Computed values

| crystal | space group | case | method | remark | ideal cleavage strength (rigid separation, estimated at the opening where the r2SCAN stress peaks) [GPa] |
|---|---|---|---|---|---|
| ZnSe | F-43m, cubic | brittle cleavage parallel to the (111) crystallographic plane, cleaved between atomic layers 2.45 Å apart, one surface Zn-terminated and the other Se-terminated | PBEsol on rescaled r²SCAN geometries | not checked against measurements; may be of another magnetic state | 13.5 |